{"formula": "fluorinated monoclinic ZrO2(-111), with 18.0 F per nm²", "case": "reaction Zr(N2H4)* + N2H4(g) → Zr(N2H4)2* at a top Zr atom (originally bonded to 6 F; already out on the surface, 6.4 Å from its lattice site), in a rebuilt form of the surface, 1.33 nm² cell", "xc": "rev-vdW-DF2//r²SCAN+rVV10", "remark": "not checked against measurements; a state may be metastable; includes a rearrangement of the surface; the surface has many rebuilt forms, and lower ones may exist; the surface is metastable, as it has a lower form", "reaction energy ΔE for taking up the ligand [eV]": -1.83}
{"formula": "fluorinated rutile SnO2(110) slab with 9.3 surface F per nm²", "case": "reaction Sn(OCH3)2* + F* + Si(CH3)3(OCH3)(g) → Sn(OCH3)3* + SiF(CH3)3(g) at a top Sn atom (originally bonded to 5 O and 1 F), 1.29 nm² surface cell", "xc": "r²SCAN+rVV10", "remark": "not checked against measurements; a state may be metastable; sensitive to the slab's thickness; the last uptake includes an O atom's return to its site", "reaction energy ΔE for taking up the ligand [eV]": 0.77}